Computed values

orthorhombic Cu2MnZrS4 in Fmm2; PBEsol+U; maximum site-projected spin moment 4.398 μ_B